Calculated properties

When monoclinic B1 K3 P2 (C2/c, #15) is calculated with DFT-PBEsol, the computed band-gap energy is 1.72 eV. We ran SCAN+rVV10 on trigonal F1 Ir1 Te1 (P3m1, #156) and found that its average electron effective mass is 0.98 m_e.